Simulation summary

| Compound | Space group | Functional | Remark | Conduction-band effective mass [mₑ] |
|---|---|---|---|---|
| Ga2LuAlS6 | R3 | r2SCAN+SOC | - | 0.26 |
| HfSn4S10 | C2/m | r2SCAN+rVV10 | doubtful | 1.35 |